Formula	Symmetry	System	Theory	Remark	Result
CaNaAuGeS4	C2	under biaxial strain of -4.5% in the (010) plane	HSE06	doubtful: two programs disagree under PBEsol	energy difference ΔE with respect to the unstrained lattice 26.04 meV per atom
Ca2Ag8BiSb	P-4m2	+6.75% shear strain between [100] and [001]	MACE-MPA-0 (machine-learned potential)	-	energy difference ΔE with respect to the unstrained lattice 6.906 meV per atom; τ 1.491 GPa
intermetallic Hf2Mn3Fe	R-3m	+2.25% (10-10) biaxial strain, out-of-plane dimension fixed	SevenNet-l3i5 (machine-learned potential)	-	energy difference ΔE with respect to the unstrained lattice 15.97 meV per atom; mean in-plane normal stress in the tension-positive convention 7.633 GPa
intermetallic Pt3AgCu4	Pmm2	ε_[010] = -1%, uniaxial	PET-MAD-S 1.6 (machine-learned potential)	-	energy difference ΔE with respect to the unstrained lattice 0.324 meV per atom; uniaxial stress (tension positive) -0.750 GPa